Calculated properties

[GGA-PBEsol] Al₄Zr₂C₅ (C2/m, no. 12), substitutional Co impurity at the Al site (CoAl) (site 2 of 2), 1 of 12 replaced (remark: doubtful: it relaxed to a cell whose proportions differ from the given one's by over 8%): density of states within about 0.4 eV of the Fermi energy = 0.228 states/eV per atom, spin polarisation near the Fermi level = 9.89 %, total spin magnetic moment of the cell = 0.603 Bohr magnetons, maximum spin magnetic moment on a single atom = 0.435 Bohr magnetons